Calculated properties

Task: estimate the r2SCAN shifted to the HSE06 gap result for triclinic CaHf7O15 (space group P1).
Answer: threshold energy for direct absorption of 1 per micrometer 6.02 eV, calculated offset of the absorption onset above the band gap 0.18 eV, threshold energy for direct absorption of 10 per micrometer 6.48 eV, linear absorption coefficient (direct transitions, 589 nm) 0.00 per μm and theoretical maximum power conversion efficiency of a 0.5 μm thick solar cell from direct absorption 0.0 %

Task: estimate the r2SCAN shifted to the HSE06 gap result for rhombohedral CsRb(BF4)2 (space group R-3m).
Answer: threshold energy for direct absorption of 1 per micrometer 10.80 eV, calculated offset of the absorption onset above the band gap 0.70 eV, threshold energy for direct absorption of 10 per micrometer 11.34 eV, linear absorption coefficient (direct transitions, 589 nm) 0.00 per μm and theoretical maximum power conversion efficiency of a 0.5 μm thick solar cell from direct absorption 0.0 %

Task: estimate the r2SCAN+rVV10 shifted to the HSE06 gap result for monoclinic K2SbCl5 (space group P21/c).
Answer: threshold energy for direct absorption of 1 per micrometer 4.34 eV, calculated offset of the absorption onset above the band gap 0.11 eV, threshold energy for direct absorption of 10 per micrometer 4.51 eV, linear absorption coefficient (direct transitions, 589 nm) 0.00 per μm and theoretical maximum power conversion efficiency of a 0.5 μm thick solar cell from direct absorption 0.0 %

Q: What does r2SCAN+rVV10 shifted to the HSE06 gap give for monoclinic K2SrMgBr6 (space group P21/c)?
A: The threshold energy for direct absorption of 1 per micrometer is 5.66 eV, the calculated offset of the absorption onset above the band gap is 0.04 eV, the threshold energy for direct absorption of 10 per micrometer is 6.30 eV, the linear absorption coefficient (direct transitions, 589 nm) is 0.00 per μm and the theoretical maximum power conversion efficiency of a 0.5 μm thick solar cell from direct absorption is 0.0 %.

Q: What does r2SCAN shifted to the HSE06 gap give for K2SeO4 (space group Fddd)?
A: The threshold energy for direct absorption of 1 per micrometer is 6.78 eV, the calculated offset of the absorption onset above the band gap is 0.93 eV, the threshold energy for direct absorption of 10 per micrometer is 7.11 eV, the linear absorption coefficient (direct transitions, 589 nm) is 0.00 per μm and the theoretical maximum power conversion efficiency of a 0.5 μm thick solar cell from direct absorption is 0.0 %.

Q: What does r2SCAN+rVV10 shifted to the HSE06 gap give for triclinic C8H6F3NO (space group P-1)?
A: The threshold energy for direct absorption of 1 per micrometer is 4.50 eV, the calculated offset of the absorption onset above the band gap is 0.04 eV, the threshold energy for direct absorption of 10 per micrometer is 4.56 eV, the linear absorption coefficient (direct transitions, 589 nm) is 0.00 per μm and the theoretical maximum power conversion efficiency of a 0.5 μm thick solar cell from direct absorption is 0.0 %.

Task: estimate the r2SCAN shifted to the HSE06 gap result for tetragonal MgGaAlO4 (space group P4122).
Answer: threshold energy for direct absorption of 1 per micrometer 6.19 eV, calculated offset of the absorption onset above the band gap 0.31 eV, threshold energy for direct absorption of 10 per micrometer 6.60 eV, linear absorption coefficient (direct transitions, 589 nm) 0.00 per μm and theoretical maximum power conversion efficiency of a 0.5 μm thick solar cell from direct absorption 0.0 %

Q: What does r2SCAN+U shifted to the HSE06 gap give for trigonal KMnCrF6 (space group P-31c)?
A: The threshold energy for direct absorption of 1 per micrometer is 5.11 eV, the calculated offset of the absorption onset above the band gap is 0.01 eV, the threshold energy for direct absorption of 10 per micrometer is 5.21 eV, the linear absorption coefficient (direct transitions, 589 nm) is 0.00 per μm and the theoretical maximum power conversion efficiency of a 0.5 μm thick solar cell from direct absorption is 0.0 %.

Task: estimate the r2SCAN+U shifted to the HSE06 gap result for orthorhombic CsBaMnO4 (space group Pnma).
Answer: threshold energy for direct absorption of 1 per micrometer 3.53 eV, calculated offset of the absorption onset above the band gap 0.06 eV, threshold energy for direct absorption of 10 per micrometer 3.77 eV, linear absorption coefficient (direct transitions, 589 nm) 0.00 per μm and theoretical maximum power conversion efficiency of a 0.5 μm thick solar cell from direct absorption 1.1 %

Task: estimate the r2SCAN shifted to the HSE06 gap with spin–orbit coupling result for FrNbF6 (space group P42/mcm).
Answer: threshold energy for direct absorption of 1 per micrometer 7.38 eV, calculated offset of the absorption onset above the band gap 0.03 eV, threshold energy for direct absorption of 10 per micrometer 7.49 eV, linear absorption coefficient (direct transitions, 589 nm) 0.00 per μm and theoretical maximum power conversion efficiency of a 0.5 μm thick solar cell from direct absorption 0.0 %

Task: estimate the r2SCAN+rVV10 shifted to the HSE06 gap result for monoclinic K3PrAc2Se6 (space group C2/m) (remark: 4f levels left out).
Answer: threshold energy for direct absorption of 1 per micrometer 3.37 eV, calculated offset of the absorption onset above the band gap 0.32 eV, threshold energy for direct absorption of 10 per micrometer 3.49 eV, linear absorption coefficient (direct transitions, 589 nm) 0.00 per μm and theoretical maximum power conversion efficiency of a 0.5 μm thick solar cell from direct absorption 2.0 %

Q: What does r2SCAN+rVV10 shifted to the HSE06 gap give for C22H36CuN6O12 (space group P-1)?
A: The threshold energy for direct absorption of 1 per micrometer is 4.79 eV, the calculated offset of the absorption onset above the band gap is 1.00 eV, the threshold energy for direct absorption of 10 per micrometer is 5.52 eV, the linear absorption coefficient (direct transitions, 589 nm) is 0.00 per μm and the theoretical maximum power conversion efficiency of a 0.5 μm thick solar cell from direct absorption is 0.0 %.

Q: What does r2SCAN+rVV10 shifted to the HSE06 gap give for monoclinic K2NaPuCl6 (space group P21/c)?
A: The threshold energy for direct absorption of 1 per micrometer is 6.09 eV, the calculated offset of the absorption onset above the band gap is 2.34 eV, the threshold energy for direct absorption of 10 per micrometer is 6.34 eV, the linear absorption coefficient (direct transitions, 589 nm) is 0.00 per μm and the theoretical maximum power conversion efficiency of a 0.5 μm thick solar cell from direct absorption is 0.0 %.

Task: estimate the r2SCAN shifted to the HSE06 gap result for hexagonal BaZrGe3O9 (space group P-6c2).
Answer: threshold energy for direct absorption of 1 per micrometer 6.21 eV, calculated offset of the absorption onset above the band gap 0.60 eV, threshold energy for direct absorption of 10 per micrometer 6.59 eV, linear absorption coefficient (direct transitions, 589 nm) 0.00 per μm and theoretical maximum power conversion efficiency of a 0.5 μm thick solar cell from direct absorption 0.0 %

Q: What does r2SCAN+rVV10 shifted to the HSE06 gap give for monoclinic Na3Pm2AcSe6 (space group C2/m) (remark: 4f levels left out)?
A: The threshold energy for direct absorption of 1 per micrometer is 3.36 eV, the calculated offset of the absorption onset above the band gap is 0.65 eV, the threshold energy for direct absorption of 10 per micrometer is 3.45 eV, the linear absorption coefficient (direct transitions, 589 nm) is 0.00 per μm and the theoretical maximum power conversion efficiency of a 0.5 μm thick solar cell from direct absorption is 1.8 %.

Task: estimate the r2SCAN shifted to the HSE06 gap result for trigonal Fr2In4O7 (space group P-31m).
Answer: threshold energy for direct absorption of 1 per micrometer 2.82 eV, calculated offset of the absorption onset above the band gap 0.06 eV, threshold energy for direct absorption of 10 per micrometer 3.89 eV, linear absorption coefficient (direct transitions, 589 nm) 0.00 per μm and theoretical maximum power conversion efficiency of a 0.5 μm thick solar cell from direct absorption 6.6 %

Q: What does r2SCAN+rVV10 shifted to the HSE06 gap give for hexagonal CsGdSeS (space group P63mc)?
A: The threshold energy for direct absorption of 1 per micrometer is 3.29 eV, the calculated offset of the absorption onset above the band gap is 0.49 eV, the threshold energy for direct absorption of 10 per micrometer is 3.47 eV, the linear absorption coefficient (direct transitions, 589 nm) is 0.00 per μm and the theoretical maximum power conversion efficiency of a 0.5 μm thick solar cell from direct absorption is 3.2 %.

Q: What does r2SCAN+rVV10 shifted to the HSE06 gap give for tetragonal Ru(CO)6(BF4)2 (space group I4/m)?
A: The threshold energy for direct absorption of 1 per micrometer is 7.17 eV, the calculated offset of the absorption onset above the band gap is 0.00 eV, the threshold energy for direct absorption of 10 per micrometer is 7.20 eV, the linear absorption coefficient (direct transitions, 589 nm) is 0.00 per μm and the theoretical maximum power conversion efficiency of a 0.5 μm thick solar cell from direct absorption is 0.0 %.

Q: What does r2SCAN shifted to the HSE06 gap give for hexagonal Rb3Ir2H9 (space group P63/mmc)?
A: The threshold energy for direct absorption of 1 per micrometer is 3.65 eV, the calculated offset of the absorption onset above the band gap is 0.14 eV, the threshold energy for direct absorption of 10 per micrometer is 5.49 eV, the linear absorption coefficient (direct transitions, 589 nm) is 0.00 per μm and the theoretical maximum power conversion efficiency of a 0.5 μm thick solar cell from direct absorption is 0.7 %.

Task: estimate the r2SCAN shifted to the HSE06 gap result for monoclinic Na3Tm2BiS6 (space group C2/m) (remark: 4f levels left out).
Answer: threshold energy for direct absorption of 1 per micrometer 3.94 eV, calculated offset of the absorption onset above the band gap 0.32 eV, threshold energy for direct absorption of 10 per micrometer 4.04 eV, linear absorption coefficient (direct transitions, 589 nm) 0.00 per μm and theoretical maximum power conversion efficiency of a 0.5 μm thick solar cell from direct absorption 0.0 %

Task: estimate the r2SCAN shifted to the HSE06 gap result for dolomite-type MgSn(BO3)2.
Answer: threshold energy for direct absorption of 1 per micrometer 5.95 eV, calculated offset of the absorption onset above the band gap 0.11 eV, threshold energy for direct absorption of 10 per micrometer 6.93 eV, linear absorption coefficient (direct transitions, 589 nm) 0.00 per μm and theoretical maximum power conversion efficiency of a 0.5 μm thick solar cell from direct absorption 0.0 %

Q: What does r2SCAN+U shifted to the HSE06 gap give for trigonal K3ZnNi2F9 (space group P-3m1)?
A: The threshold energy for direct absorption of 1 per micrometer is 6.42 eV, the calculated offset of the absorption onset above the band gap is 0.08 eV, the threshold energy for direct absorption of 10 per micrometer is 6.65 eV, the linear absorption coefficient (direct transitions, 589 nm) is 0.00 per μm and the theoretical maximum power conversion efficiency of a 0.5 μm thick solar cell from direct absorption is 0.0 %.

Q: What does r2SCAN+U+rVV10 shifted to the HSE06 gap give for monoclinic CsZnMnCl5 (space group C2/c)?
A: The threshold energy for direct absorption of 1 per micrometer is 5.35 eV, the calculated offset of the absorption onset above the band gap is 0.42 eV, the threshold energy for direct absorption of 10 per micrometer is 5.65 eV, the linear absorption coefficient (direct transitions, 589 nm) is 0.00 per μm and the theoretical maximum power conversion efficiency of a 0.5 μm thick solar cell from direct absorption is 0.0 %.

Task: estimate the r2SCAN+U shifted to the HSE06 gap result for LiNbO3-type MnTiO3.
Answer: threshold energy for direct absorption of 1 per micrometer 3.33 eV, calculated offset of the absorption onset above the band gap 0.02 eV, threshold energy for direct absorption of 10 per micrometer 3.38 eV, linear absorption coefficient (direct transitions, 589 nm) 0.00 per μm and theoretical maximum power conversion efficiency of a 0.5 μm thick solar cell from direct absorption 2.1 %